Computed values

[SCAN+rVV10] Y6As5S (space group C2/m), +3% biaxial strain in the (001) plane: density of states within about 0.4 eV of the Fermi level = 0.172 states/eV per atom
[PBEsol] orthorhombic manganese aluminum (space group Imma), NM calculation: density of states within about 0.4 eV of the Fermi level = 1.318 states/eV per atom, energy relative to the ferromagnetic start = 119.2 meV per Mn atom
[r2SCAN] Sn2Hg6Se6TeS (space group Imm2): density of states within about 0.4 eV of the Fermi level = 0.275 states/eV per atom
[PBEsol] trigonal PbFe2Ca3O9 (space group P-3m1): density of states within about 0.4 eV of the Fermi level = 0.282 states/eV per atom, spin polarisation near the Fermi level = -60.67 %, largest spin moment on one atom = 2.310 μB
[PBEsol] HfZrTi4Mo2C6 (space group Pm): density of states within about 0.4 eV of the Fermi level = 0.660 states/eV per atom, spin polarisation near the Fermi level = 0.84 %, largest spin moment on one atom = 0.213 μB
[optB88-vdW] triclinic C12H16Cl2AuN4O2 (space group P-1), +1.6% biaxial strain in (001), no Poisson relaxation (remark: doubtful: the average over energy may be far from the value at the Fermi level itself, and can even change the other way): density of states within about 0.4 eV of the Fermi level = 0.074 states/eV per atom
[PBEsol] monoclinic Au3LuAs2 (space group C2/m), constrained to the LaAu3As2 lattice (remark: doubtful: a control may not isolate what it is meant to, or may not be quite as described): density of states within about 0.4 eV of the Fermi level = 0.353 states/eV per atom
[vdW-DF-cx] trigonal Zn2Ag2Sr3P4 (space group P-3m1), biaxial ε∥ = -2.4%, (10-10) plane: density of states within about 0.4 eV of the Fermi level = 0.069 states/eV per atom
[PBEsol] monoclinic ordered Hf0.25Zr0.75Si2 (space group Cm), ordered, space group Imm2: density of states within about 0.4 eV of the Fermi level = 0.263 states/eV per atom, energy relative to the Cm order = -0.033 meV/atom
[PBEsol] Ni2Cu7Sn3 (space group P3m1), at 10 GPa: density of states within about 0.4 eV of the Fermi level = 0.299 states/eV per atom
[HSE12s] tetragonal Ga2Mn5Ge (space group I-4m2), biaxial ε∥ = -2%, (001) plane (remark: not the ground state): density of states within about 0.4 eV of the Fermi level = 0.376 states/eV per atom, largest spin moment on one atom = 4.182 μB
[WC] ScMn6Al2Ge4 (space group P-6m2), no spin: density of states within about 0.4 eV of the Fermi level = 1.247 states/eV per atom
[BEEF-vdW] tetragonal RhZnTi4 (space group P4/nmm): density of states within about 0.4 eV of the Fermi level = 0.768 states/eV per atom
[r²SCAN+rVV10] Mo3VSe3Te5 (space group P3m1), at 3 GPa: density of states within about 0.4 eV of the Fermi level = 0.148 states/eV per atom, spin polarisation near the Fermi level = -6.82 %, largest spin moment on one atom = 1.053 μB
[PBEsol+SOC] hexagonal Al3PtTi2 (space group P63/mmc), biaxial ε∥ = +1%, (0001) plane: density of states within about 0.4 eV of the Fermi level = 0.963 states/eV per atom, largest spin moment on one atom = 0.172 μB, largest orbital moment on one atom, in size = 0.006 μB
[PBEsol] orthorhombic RhPdBaGe2 (space group F222), at p = 0.5 GPa: density of states within about 0.4 eV of the Fermi level = 0.596 states/eV per atom